Calculated properties

An O atom (bonded to 4 In; 3.02 Å from the defect) at an O vacancy holding two H (charge +2; as one H on metal and a hydroxyl; the missing O was bonded to 2 In, 1 Ga and 1 Zn; nearest metals Ga at 1.7 Å, Zn at 2.0 Å, In at 2.6 Å, In at 2.9 Å and Ga at 3.1 Å) in a-InGaZnO4 at a low density of 5.53 g/cm³ was studied in DFT-r2SCAN (remark: such values missed their lab check; a learned potential made the glass), where its quadrupole coupling C_Q of ¹⁷O equals 2.96 MHz and its field-gradient asymmetry η equals 0.41. Within r²SCAN with HSE06 band edges, a C dopant on a Zr site (C(Zr)) in ordered Hf0.5Zr0.5O2 (P-1) (an ordered alloy) (remark: a charge may not be stable; the host's gap may be too narrow) is found to have a transition level above valence band (-1/-2) of 4.49 eV and a transition level below conduction band (-1/-2) of 0.88 eV.